Calculated properties

CaPt2 (space group P6_3/mmc), neutral B interstitial (B_i), supercell of 36 atoms by HISS -> N(E) within ~0.4 eV of EF 0.355 states/eV per atom
Co3Zn (space group P-6m2), (11-20)-oriented surface, film 6.3 angstroms in thickness by r²SCAN -> magnetic moment 1.33 μ_B/atom